Simulation summary

Crystal & Case & Theory & Remark & Fermi level above the 4H-SiC VBM at which charge states +1 and 0 have equal formation energy [eV] \\
\hline
P on the Si site of a Si dangling bond with back bonds to two C and one N, near the interface of nitrided SiO$_2$ on (11-20) 4H-SiC & d = 0.7 Å into 4H-SiC from interface 1 & HSE06 & one site in one model; this method missed its lab check & 0.58 \\